Computed values

| crystal | space group | case | functional | remark | result |
|---|---|---|---|---|---|
| hexagonal AlN | P63mc, No. 186 | wurtzite structure, in compression along [10-10], other stresses relaxed | DFT (r2SCAN) | on a k-mesh that may miss the band edges | theoretical energy gap E_g when compressively strained by 0% 4.93 eV; theoretical energy gap E_g when compressively strained by 0.8% 4.99 eV; theoretical energy gap E_g when compressively strained by 2% 5.08 eV; theoretical energy gap E_g when compressively strained by 4% 5.05 eV; theoretical energy gap E_g when compressively strained by 6% 4.97 eV; theoretical energy gap E_g when compressively strained by 8% 4.85 eV |
| (001) TB in β-Ga2O3 | - | - | hybrid DFT (HSE06) | from thin grains and few k-points, so it can be tenths of an eV off; the two grains' band edges are offset, which narrows the gap | theoretical E_g 2.47 eV; topmost occupied level with respect to the bulk VBM -0.05 eV; lowest unoccupied level minus the bulk CBM 0.18 eV |
| cubic InP | F-43m, No. 216 | in shear on (111) along [1-10], other stresses relaxed | DFT (r2SCAN) | on a k-mesh that may miss the band edges | theoretical band gap at 38.5% shear strain 0.00 eV |
| Si | Fd-3m, No. 227 | ordered substitutional alloy with Ga occupying 1/16 of the Si sites, neutral Si15Ga cell of symmetry F-43m, in shear on (111) along [11-2], other stresses relaxed | DFT (r2SCAN) | on a k-mesh that may miss the band edges | theoretical E_LUMO − E_HOMO (shear strain = 38.5%, zero if carrier-doped by the guest) 0.00 eV; theoretical E_LUMO − E_HOMO (shear strain = 42%, zero if carrier-doped by the guest) 0.00 eV; theoretical E_LUMO − E_HOMO (shear strain = 45.5%, zero if carrier-doped by the guest) 0.00 eV |
| cubic AsGa | F-43m, No. 216 | decohesion between adjacent (110) planes, cut between atomic planes 2.00 Å apart, with Ga and As outermost on both sides | DFT (r2SCAN) | on a k-mesh that may miss the band edges | theoretical band-gap energy at an unrelaxed cleavage opening of 1.05 Å 0.45 eV; theoretical band-gap energy at an unrelaxed cleavage opening of 1.4 Å 0.36 eV; theoretical band-gap energy at an unrelaxed cleavage opening of 1.9 Å 0.31 eV; theoretical band-gap energy at an unrelaxed cleavage opening of 2.6 Å 0.34 eV; theoretical band-gap energy at an unrelaxed cleavage opening of 3.6 Å 0.32 eV |
| hexagonal OZn | P63mc, No. 186 | wurtzite structure, in shear on (10-10) along [0001], other stresses relaxed | HSE06 on r2SCAN geometries | past the first instability in r2SCAN; on a coarse k-mesh that may miss the band edges | E_g at the highest stress reached with r2SCAN 2.13 eV |
| cubic C | Fd-3m, No. 227 | in uniaxial strain normal to (100), lateral lattice held | DFT (r2SCAN) | on a k-mesh that may miss the band edges | theoretical E_gap (tensile strain = 15%) 2.34 eV; theoretical E_gap (tensile strain = 18%) 2.01 eV; theoretical E_gap (tensile strain = 21%) 1.69 eV; theoretical E_gap (tensile strain = 24%) 1.39 eV; theoretical E_gap (tensile strain = 27%) 1.10 eV; theoretical E_gap (tensile strain = 30%) 0.82 eV |
| rhombohedral Al2O3 | R-3c, No. 167 | corundum-type structure, in shear on (0001) along [1-100], other stresses relaxed | DFT (r2SCAN) | on a k-mesh that may miss the band edges | theoretical band gap at 17.5% shear strain 6.22 eV; theoretical band gap at 19.2% shear strain 5.96 eV; theoretical band gap at 21% shear strain 5.70 eV |
| the Σ3 (112)[1-10] symmetric tilt grain boundary in rock-salt MgO | - | - | hybrid DFT (HSE06) | from thin grains and few k-points, so it can be tenths of an eV off | theoretical E_g 5.07 eV; topmost occupied level with respect to the bulk VBM 0.21 eV; lowest unoccupied level minus the bulk CBM -1.25 eV |
| hexagonal GaN | P63mc, No. 186 | wurtzite structure, in uniaxial strain normal to (0001), lateral lattice held | DFT (r2SCAN) | on a coarse k-mesh that may miss the band edges | E_g at the highest stress reached with r2SCAN 0.97 eV |
| trigonal O2Si | P3121, No. 152 | α-quartz structure, in biaxial tension in (10-10), equal strains in the plane, free along its normal | HSE06 on r2SCAN geometries | on a coarse k-mesh that may miss the band edges | E_g at the highest stress reached with r2SCAN 3.64 eV |
| Σ25 (430)[001] symmetric tilt grain boundary in diamond-cubic Ge | - | - | DFT (r2SCAN) | from thin grains and few k-points, so it can be tenths of an eV off; may depend on the cell's size | theoretical E_g 0.02 eV |
| (130) TB in monoclinic HfO2 | - | - | DFT (r2SCAN) | from thin grains and few k-points, so it can be tenths of an eV off; a lower structure may exist | theoretical E_g 4.45 eV |
| the (210) twin boundary in monoclinic ZrO2 | - | - | DFT-PBEsol | from thin grains and few k-points, so it can be tenths of an eV off; the two grains' band edges are offset, which narrows the gap | theoretical E_g 3.45 eV |
| free-standing monolayer 1T-PtS2 | - | - | dielectric-dependent range-separated hybrid r2SCAN | - | theoretical E_g 3.16 eV |
| SrTiO3 | Pm-3m | cubic perovskite structure, in shear on (110) along [001], other stresses relaxed | DFT (r2SCAN) | in r2SCAN the structure is unstable, or nearly so, even before it's strained; on a coarse k-mesh that may miss the band edges | E_g at the highest stress reached with r2SCAN 0.12 eV |
| rhombohedral LiO3Ta | R3c, No. 161 | LiNbO3-type structure, in shear on (0001) along [-1100], other stresses relaxed | HSE06 on r2SCAN geometries | past the first instability in r2SCAN; on a coarse k-mesh that may miss the band edges | E_g at the highest stress reached with r2SCAN 5.69 eV |
| Si3N4 | P63/m | cleavage on the (0001) plane, β-Si3N4-type structure, cut between atomic planes 1.45 Å apart, with Si and N outermost on both sides | DFT (r2SCAN) | on a k-mesh that may miss the band edges | theoretical band-gap energy at an unrelaxed cleavage opening of 1.4 Å 1.46 eV; theoretical band-gap energy at an unrelaxed cleavage opening of 1.9 Å 1.04 eV; theoretical band-gap energy at an unrelaxed cleavage opening of 2.6 Å 0.84 eV; theoretical band-gap energy at an unrelaxed cleavage opening of 3.6 Å 0.78 eV |